Simulation summary

Within MACE-MPA-0 (machine-learned potential), Ti substituting for Sc (site 3 of 3) in ScInN2 (space group P1) (1 in 6) is found to have an energy of substitution of 0.55 eV.

The (1 1 0) facet of IrW (space group P4/mmm) (11.7 Å slab) was studied in GAM, where its calculated energy gap equals 0.00 eV.

Within PET-MAD-S 1.6 (machine-learned potential), a neutral vacancy on the Y sublattice (VY) in Sn3Y2Sb (space group I41/amd) (24-atom cell, chemical potentials of the pure elements) is found to have an energy of formation of 3.42 eV.

A neutral vacancy on the O sublattice (VO) (6-fold site) in NiNa2O2 (space group Cmc21) (30-atom cell, chemical potentials of the pure elements) was studied in DFT (r2SCAN), where its energy of formation equals 4.34 eV.

Within hybrid DFT (HSE06), Al replacing Co (AlCo) in CoLi2GeS4 (space group Pc) (1/4 substitution) (remark: doubtful) is found to have a calculated largest energy gap near the Fermi level of 1.187 eV.

Within DFT (r2SCAN), neutral antisite La on the Pd sublattice (LaPd) in Al4Cu3PdLa2 (space group P-4m2) (supercell of 40 atoms) is found to have an average displacement of first-nearest-neighbor atoms away from the defect site of 0.416 Å and a maximum atomic displacement in the host lattice of 0.423 Å.

The (1 1 0) facet of CuAg5 (space group P4/mmm) (4.0 Å slab) was studied in HISS (remark: doubtful: it includes the strain energy of another functional's geometry), where its γ_surf equals 0.94 J/m2.

Neutral antisite Sb on the P sublattice (SbP) (site 6 of 6) in AlIn6P6Sb (space group R3m) (42-atom cell, chemical potentials of the pure elements) was studied in SevenNet-l3i5 (machine-learned potential), where its energy of formation equals 0.42 eV.

A (110) film of Hf2Au3 (about 7 Å thick, with Ag for the outermost Au) was studied in hybrid DFT (HSE06) (remark: doubtful), where its electronic density of states near the Fermi level (within about 0.2 eV) equals 0.700 states/eV per atom.

Within DFT (r2SCAN), MgCdZn2O4 (space group I-4) is found to have a calculated largest energy gap near the Fermi level of 1.336 eV and a calculated HOMO-LUMO gap of 1.336 eV.

A slab model of the (100) surface of Mn2HfP2 (slab thickness of about 8 Å, surface indexed in the ordered cell) was studied in DFT (r2SCAN), where its total magnetic moment per atom equals 0.68 μB per atom.

A free-standing 2D crystal of GeP (space group R-3m) (1-layer) was studied in HSE06+D3(BJ), where its E_vac − E_CBM equals 4.19 eV.